When BaAlSiH (P3m1) is calculated with r²SCAN+rVV10, the mass density is 3.83 g/cm^3, the E$_{compound}$ − E$_{competing}$ phases is -77 meV/atom and the crystal binding energy relative to isolated atoms is 3.84 eV per atom.
When O$_{8}$Ta$_{2}$Zn$_{3}$ (C2/c) is calculated with DFT-r2SCAN, the mass density is 7.14 g/cm^3, the E$_{compound}$ − E$_{competing}$ phases is 0 meV/atom and the crystal binding energy relative to isolated atoms is 5.72 eV per atom.